Computed values

monoclinic Ba$_3$Pb$_3$Ti$_5$GeO$_{18}$ (Cm) by HSE06 -> calculated fundamental gap including spin–orbit effects 3.33 eV
trigonal NaPb$_2$ (P-3m1) by PBEsol -> D$_{calc}$ 8.41 g/cc, ΔE vs. competing phases 19 meV atom⁻¹, total density of states (TDOS) at E$_F$ 0.30 per eV per atom
trigonal Mg$_2$CdCl$_6$ (P-31m) by HSE06+D3 -> calculated E$_g$ 5.76 eV
orthorhombic copper selenite (Pnma) by r2SCAN+U -> net magnetic moment μ 0.00 μ_B/atom